## FrRbRaSrBi₂ (Pmc2₁), (010) surface
r²SCAN results
surface energy per unit area: 0.3 J m⁻²